We ran MACE-MPA-0 (machine-learned potential) on CaMgLa2 (P4mm) and found that its energy of formation is -0.03 eV per atom.
We ran rMS-RPBEl on HfTi₂SiO₈ (#35) (remark: doubtful: it includes the strain energy of another functional's geometry) and found that its energy of formation is -2.83 eV per atom.